First-principles data

formula  space group  system  method  result
rhombohedral InSiTe<sub>3</sub>  No. 148  -  r2SCAN+rVV10  calculated minimum direct band gap 1.04 eV
rhombohedral RuIr<sub>3</sub>B  No. 160  -  DFT (r2SCAN)  magnetization M 0.0 μ_B/atom
tetragonal ZrNbTc  No. 107  -  DFT (r2SCAN)  calculated E<sub>gap</sub> 0.0 eV
trigonal LuGaI  No. 164  -  r2SCAN+rVV10  magnetization M 0.0 μ_B/atom
cubic Li<sub>2</sub>PtSb  No. 216  wavelength: 633, thickness: 10  DFT (PBEsol)  minimum plasma energy over polarizations 6.11 eV; E<sub>p</sub>,mid/E<sub>p</sub>,max of the three principal plasma energies 1; transparency bandwidth above the lowest plasmon energy 0.00 eV; reflectance R at λ = 633 nm 25 %; negative of the ratio of the real to the imaginary part of the permittivity at 633 nm 0.16; lightness index L* 51
KAl2Ge  P4/nmm  -  DFT (r2SCAN)  ratio of the second-smallest to the smallest plasma frequency 16.5
monoclinic CdSnP<sub>2</sub>Se<sub>6</sub>  No. 4  -  DFT (r2SCAN)  mean atomic volume 27 A^3/atom
cubic NaPaKr<sub>2</sub>Cl<sub>6</sub>  No. 225  -  DFT (r2SCAN)  E<sub>f</sub> -1.7 eV/atom